First-principles data

Calculations on Ba4 Br1 H1 N2 (R-3m) with TM yield a harmonic average of the effective mass of holes over crystal directions of 1.566 m0.